Calculated properties

the gas-phase oxidative addition MoI4 + Si2H6 → Mo(SiH3)2I4 / r²SCAN-D4 on a saddle from the learned potential OrbMol-v2 (remark: not checked against measurements; DFT didn't confirm this saddle) / electronic energy of the transition state for step 2 of 2 on the singlet pathway relative to the separated reactants: 92.0 kJ/mol